Calculated properties

Q: What does MACE-MPA-0 (machine-learned potential) give for AuSeO3 in P21/m (remark: doubtful: it relaxed to a cell whose proportions differ from the given one's by over 8%)?
A: The E$_{form}$ is -0.37 eV/atom.

Q: What does r2SCAN meta-GGA give for TaNbCN in P$\bar{3}$m1, no. 164 (lattice parameters set to TaMoCN values)?
A: The electronic density of states near the Fermi level (within about 0.2 eV) is 0.472 states/eV per atom.